triclinic YLiI₄ (space group P1̄) was studied in TM (remark: doubtful: it includes the strain energy of another functional's geometry), where its formation energy equals -1.61 eV/atom.
Within MS0, Ni3Cu2Ga (space group Cmmm) (remark: doubtful: it includes the strain energy of another functional's geometry) is found to have a formation energy of -0.15 eV/atom.